DFT results

According to HSE06 on r2SCAN geometries, a Zn atom (bonded to 4 O; 3.93 Å from the defect) at an O vacancy (charge 0; the missing O was bonded to 1 In and 3 Zn; nearest metals In at 1.5 Å, Zn at 2.0 Å, Zn at 2.1 Å, Zn at 2.2 Å and Ga at 3.9 Å) in amorphous InGaZnO4 (remark: such values missed their lab check; a learned potential made the glass) has a quadrupole coupling C_Q of ⁶⁷Zn of 15.2 MHz.